First-principles data

With DFT (PBEsol), we obtain for the (11-20) InN3ScY surface in P3m1 (t_film = 5.0 Å) an E_surf of 2.36 J/m^2.
With DFT (PBEsol), we obtain for the (001) surface of CoPdGe2 in P21 (9.7 Å film) a nearest-neighbor distance averaged over all atoms of 2.408 angstrom, a separation of the film's two opposite outermost atomic planes of 7.897 angstrom and a separation of the closest pair of atoms of 2.333 angstrom.
With HSE06 hybrid DFT, we obtain for a two-dimensional crystal of HfS2Se2Sn in Pm (2-layer slab) (remark: doubtful) an E_vac − E_CBM of 6.11 eV.
With PBE+D3(BJ), we obtain for a sheet of Sb2Te3 in Pnma (1 layer) an E_vac − E_CBM of 4.01 eV.
With DFT (PBEsol), we obtain for the neutral V_Ti defect in N4Sc3Ti in Pm-3m (calculated in a cell of 32 atoms) a mean outward NN displacement Δr around the defect of 0.212 angstrom and a largest host-atom relaxation distance of 0.212 angstrom.
With r2SCAN meta-GGA, we obtain for the (11-20) surface of SiGe in P3m1 (6.0 Å film, hydrogen-capped) an E_vac − E_VBM of 4.84 eV.
Calculations on the (11-20) ordered In0.5Al0.5P0.5As0.5 surface in R3m (t_film = 8.1 Å) with PET-OMat-S (machine-learned potential) yield an E_surf of 0.52 J/m^2.
Calculations on Al5InP2As3Sb in Cm with r2SCAN meta-GGA yield a m_e* of 0.33 m₀.
Calculations on the (100) ordered Cd0.2Hg0.8S surface in Imm2 (t_film = 4.2 Å) with HSE06 hybrid DFT yield an E_vac − E_CBM of 3.94 eV.
With DFT (PBEsol), we obtain for the (010) surface plane of thorutite (O6ThTi2) (t_film = 3.8 Å) an E_vac − E_CBM of 3.68 eV.
Calculations on the (010) ordered Ga0.5Al0.5P surface in Pmc21 (t_film = 13.4 Å) with PBE+D3 yield an E_vac − E_VBM of 5.36 eV.
With DFT (PBEsol), we obtain for the (010) Ag2Al5Cu2Ni surface in Cm (t_film = 6.1 Å) a computed bandgap energy of 0.00 eV.